Calculated properties

Within r²SCAN, the (010) surface of Cu2ZnSiS4 in Pc is found to have a surface energy of 0.4 J/m^2.